Calculations on the (110) surface plane of cubic intermetallic HfZrRuRh [F-43m] (t$_{film}$ = 9.1 Å) with optB88-vdW yield a calculated E$_{gap}$ of 0.00 eV.
Calculations on Ti substituting for Nb (next to 12 Nb, 1 Pd and 1 W) in Nb6WPd [I4/mmm] (1 in 24) with r²SCAN+SOC (remark: doubtful: it includes the strain energy of another functional's geometry) yield a ΔE$_{sub}$ of -0.05 eV.
With DFT-PBEsol, we obtain for tetragonal intermetallic RhPdBi$_{4}$ [P4/mmm] a density of states within about 0.4 eV of the Fermi energy of 0.459 states/eV per atom.
With r²SCAN+SOC, we obtain for the (010) surface plane of orthorhombic intermetallic Ca$_{2}$PtAu [Amm2] (t$_{film}$ = 7.8 Å) (remark: doubtful: it includes the strain energy of another functional's geometry) a surface energy σ of 0.94 J/m².
With hybrid DFT (HSE06), we obtain for a lead-on-germanium substitution (Pb$_{Ge}$) (site 4 of 5) in monoclinic SnGe$_{8}$Si$_{3}$ [C2] (1 of 24 replaced) a calculated width of the largest electronic gap close to E$_{F}$ of 0.752 eV and a calculated energy gap between occupied and unoccupied states of 0.752 eV.
Calculations on the (010) surface of Y5CS5 [C2/m] (8.1 Å film) with DFT (r2SCAN) yield a surface energy σ of 0.67 J/m².
With mBJ, we obtain for ScSiGeTaO8 [I-4m2] a directionally averaged hole effective mass (harmonic mean) of 3.673 m_e.
With DFT (r2SCAN), we obtain for Ag2GeTe3 [Imm2] a formation enthalpy of -0.09 eV per atom.
Calculations on neutral zirconium on the hafnium site (Zr$_{Hf}$) (site 1 of 2) in tetragonal hafnium zirconium titanium nitride (Hf$_{2}$Zr$_{2}$TiN$_{5}$) [I4mm] (periodic cell with 50 atoms) with DFT-PBEsol yield a density of states within about 0.4 eV of the Fermi energy of 0.357 states/eV per atom.
With r²SCAN+D3(BJ), we obtain for Y6Cu2ZnAg3 [I4mm] a volume of 22.1 Å^3/atom.
Calculations on a neutral phosphorus monovacancy (V$_{P}$) (site 2 of 4) in monoclinic InGa$_{6}$P$_{4}$As$_{3}$ [Cm] (vs. pure elements, 42 atoms/cell) with DFT (LDA) (remark: doubtful: it includes the strain energy of another functional's geometry) yield a formation energy E$_{f}$ of 3.57 eV.
Calculations on tetragonal intermetallic MnCo$_{3}$Ga$_{4}$ [P4/mmm] with GAM (remark: doubtful: the cells may be in different spin or electronic states, so their differences needn't come from the stated change) yield a density of states within about 0.4 eV of the Fermi energy of 0.651 states/eV per atom and a spin polarization near the Fermi level of -15.26 %.
Calculations on a tungsten-on-cobalt substitution (W$_{Co}$) in cubic intermetallic Mn$_{2}$CoAl [F-43m] (doped with 25% tungsten) with BEEF-vdW (remark: doubtful: the moment doesn't fit the electron count, so bands are partly filled on this k-mesh) yield a net spin magnetization integrated over the cell of 24.12 μ_B and a largest on-site spin moment of 3.011 μ_B.
Calculations on a carbon-on-nitrogen substitution (C$_{N}$) (site 1 of 6) in orthorhombic scandium indium aluminum nitride (Sc$_{4}$InAlN$_{6}$) [Pmm2] (1 of 24 replaced) with DFT-PBEsol (remark: doubtful) yield a net spin magnetization integrated over the cell of 0.498 μ_B and a largest on-site spin moment of 0.141 μ_B.
With SG4, we obtain for a hydrogen-on-oxygen substitution (H$_{O}$) in zinc-blende ZnO (doped with 6.25% hydrogen) a calculated width of the largest electronic gap close to E$_{F}$ of 1.223 eV and a calculated energy gap between occupied and unoccupied states of 0.000 eV. Experimentally, undoped ZnO (zinc blende, F-43m) has a band gap of 3.27 eV.
With r²SCAN+rVV10, we obtain for TiCr2Te2S4 [Cm] a calculated E$_{gap}$ of 0.00 eV.
Calculations on a K-on-Rb substitution in Br6Rb2Zr [I4/m, #87] (1 of 8 replaced) with DFT (r2SCAN) yield an a-axis length of 7.537 angstrom, a lattice parameter c of 11.01 angstrom, a doped-site bond distance d$_{avg}$, averaged over the 12 nearest neighbours of 3.794 angstrom and a volume change per atom of -0.229 %.
Calculations on the (110) surface plane of tetragonal intermetallic TiNb$_{4}$Mo$_{5}$ [P4/mmm] (t$_{film}$ = 4.5 Å) with DFT-PBEsol yield a surface energy σ of 2.77 J/m².
With DFT-PBEsol, we obtain for CrIr [Pmma] (remark: doubtful) an avg. Fermi velocity v$_{F}$ of 3.730 10⁵ m/s.
With DFT (r2SCAN), we obtain for a (001) film of SrCuSn2 (about 9 Å thick) a work function φ of 3.91 eV.
Calculations on the (0001) surface of Mg3YCu3 [P63/m] (6.5 Å film) with DFT (LDA) (remark: doubtful) yield a density of states within about 0.2 eV of the Fermi energy of 0.429 states/eV per atom.
With DFT (r2SCAN), we obtain for the (110) surface plane of monoclinic Rb$_{2}$VF$_{2}$Cl$_{4}$ [C2/m] (t$_{film}$ = 11.2 Å) an ionisation energy of 6.35 eV.
With DFT (r2SCAN), we obtain for a cadmium-on-palladium substitution (Cd$_{Pd}$) in cubic intermetallic V$_{2}$Pd [Fd-3m] (1 of 8 replaced) a density of states within about 0.4 eV of the Fermi energy of 0.893 states/eV per atom.
Calculations on a neutral Pd vacancy in MgPdCuO4 [Imma] (28-atom cell, from the pure elements) with hybrid DFT (HSE06) (remark: doubtful: it includes the strain energy of another functional's geometry) yield a formation energy E$_{f}$ of 6.50 eV.
Calculations on orthorhombic barium lead magnesium fluoride (BaPb$_{3}$Mg$_{2}$F$_{12}$) [Amm2] with DFT (LDA) (remark: doubtful: it includes the strain energy of another functional's geometry) yield a Ba$_{2}$MgF$_{6}$–Pb$_{2}$MgF$_{6}$ mixing energy (I4/mmm endmembers as reference) of -7.878 meV/atom.
Calculations on the (001) surface of NaAsS2 [C2/c] (8.2 Å film) with rev-vdW-DF2 (remark: doubtful: it includes the strain energy of another functional's geometry) yield a surface energy σ of 0.27 J/m².
With PBEsol+SOC, we obtain for a (100)-oriented CaMnNiP2 surface [I-4m2, #119] (film thickness 3.8 Å) a surface energy σ of 1.55 J/m².
With DFT (LDA), we obtain for tetragonal intermetallic Pd$_{4}$Cu$_{5}$ [I4/mmm] (remark: doubtful: it includes the strain energy of another functional's geometry) a formation enthalpy of -0.05 eV per atom.
Calculations on a platinum-on-cobalt substitution (Pt$_{Co}$) (site 2 of 3) in trigonal intermetallic Co$_{3}$Cu$_{4}$Al [P3m1] (doped with 8.33% platinum) with DFT (LDA) yield a density of states within about 0.4 eV of the Fermi energy of 0.766 states/eV per atom, a spin polarization near the Fermi level of -46.33 %, a net spin magnetization integrated over the cell of 17.53 μ_B and a largest on-site spin moment of 1.601 μ_B.
With optB88-vdW, we obtain for tetragonal Nb$_{5}$SiAs$_{2}$ [I4/mcm] a density of states within about 0.4 eV of the Fermi energy of 0.562 states/eV per atom.
Calculations on the (10-10) surface plane of hexagonal intermetallic La$_{3}$NiSn [P6$_{3}$/mmc] (t$_{film}$ = 12.8 Å) with DFT (r2SCAN) yield a work function φ of 3.04 eV.
With r²SCAN+rVV10, we obtain for a sheet of Ag2TcI6 [R-3] (2 layers) (remark: doubtful: the average over energy may be far from the value at the Fermi level itself, and can even change the other way) a density of states within about 0.2 eV of the Fermi energy of 1.003 states/eV per atom.